First-principles data

At the HSE06 level, Al4P3Sb (Pmm2) shows a calculated E_g of 1.08 eV.
At the rev-vdW-DF2 level, trigonal selenium (+2% axial strain in the [0001] direction) shows a calculated E_g of 0.32 eV. In experiments on unstrained Se (grey (trigonal), P3121), the band gap is 1.8 eV.
At the WC level, BeZnGe2As4 (I-4) (-1% uniaxial strain along [110]) shows a calculated E_g of 0.46 eV.
According to rVV10, ordered In0.75Ga0.25Se0.5S0.5 (#160) has a calculated E_g of 0.25 eV.
At the GW (G0W0@HSE06) level, RbLiCd3O4 (#8) (-0.5% axial strain in the [010] direction) shows a calculated E_g of 2.34 eV.
At the HSE06 level, β-WB (Cmcm) (+1% uniaxial strain along [001]) shows a calculated E_g of 0.00 eV. In the lab, unstrained WB (β, orthorhombic Bf CrB-type, Cmcm) shows a band gap of 0 eV (metallic, no gap).
According to r2SCAN-L, Sc6AsP2S3 (#12) has a calculated E_g of 0.00 eV.
According to r2SCANh, lithium niobite (#194) (biaxially strained by +2.4% in the (11-20) plane, cell otherwise fixed) has a calculated E_g of 2.18 eV.
At the r2SCAN-L level, Rb2OsO2F4 (#12) (+1.5% shear, axes [010] and [100]) shows a calculated E_g of 1.43 eV.
At the HSE06 level, Ag6CuNiIn4 (#8) shows a calculated E_g of 0.00 eV.
According to HSE06, W3Al (#223) has a calculated E_g of 0.00 eV.
At the TASK level, FeCo5 (#189) shows a calculated E_g of 0.00 eV.
According to HSE06, Pb3HgTe4 (#65) has a calculated E_g of 0.00 eV.
At the PBEsol+DMFT level, Gd3CoSn (Pm-3m) (remark: 4f levels left out) shows a calculated E_g of 0.00 eV.
According to r2SCAN, WPd2Ag (#123) (biaxially strained by +1.5% in the (001) plane, cell otherwise fixed) has a calculated E_g of 0.00 eV.
According to HSE06+D3, Se5S3 (#1) has a calculated E_g of 2.47 eV.